compound  space group  system  theory  remark  result
TiMoS4  P-6m2  -0.75% uniaxial strain along [1-100]  PBE+D3(BJ)  -  volume 17.7 A^3/atom
Al4As3PO16  I-4, tetragonal  +3% [001] uniaxial strain, lateral dimensions fixed  HSE06@PBE  -  theoretical band-gap energy 6.20 eV
HfTiCN  P4/mmm  -  DFT-PBEsol  without LO-TO splitting  highest-frequency Γ mode without LO–TO splitting 649 cm^-1
ordered FeSn0.5Si0.5  P-6m2, hexagonal  -  DFT-PBEsol  -  density of states within about 0.4 eV of the Fermi energy 0.769 states/eV per atom; spin polarization near the Fermi level -52.06 %; largest local magnetic moment (spin contribution) 1.486 Bohr magnetons
TaNbO5  P2_1/m, monoclinic  biaxially strained by -3% in the (001) plane  PET-MAD-S 1.6 (machine-learned potential)  -  energy difference ΔE with respect to the unstrained lattice 23.79 meV per atom; average in-plane stress (σ_xx + σ_yy)/2 (tensile > 0) -10.54 GPa
NbMo2ReS8  -  free-standing 2D crystal  RPBE  -  ionization potential 5.51 eV
NaCrO2  C2/m, monoclinic  -  DFT-PBE  -  average distance from the Cr site to its 4 nearest neighbors 2.027 Å
In2GaAs3  Imm2, orthorhombic  -  DFT-PBEsol  -  theoretical density 5.528 g/cm^3; average nearest-neighbour interatomic distance 2.514 Å; unit-cell parameter a 4.195 Å; unit-cell parameter b 12.60 Å; lattice constant c 5.956 Å; average distance from the As site to its 4 nearest neighbors 2.576 Å
rocksalt MgSe  -  biaxially strained by +2.4% in the (111) plane  DFT-PBEsol  -  static k value 19.9
WSnS2Te2  Cm, monoclinic  -  rev-vdW-DF2  -  density of states within about 0.4 eV of the Fermi energy 0.356 states/eV per atom
Ta2I  C2/m, monoclinic  -  DFT-PBEsol  -  density of states within about 0.2 eV of the Fermi energy 0.896 states/eV per atom; average Fermi velocity 3.687 10⁵ m/s; arithmetic mean of the Voigt and Reuss shear moduli 58.30 GPa; E_VRH 149.4 GPa; ν_H 0.281; longitudinal sound velocity v_l (polycrystalline) 3.800 km s⁻¹
Ni9Al2Ge  P4/mmm, tetragonal  -  SevenNet-l3i5 (machine-learned potential)  -  volume 11.3 A^3/atom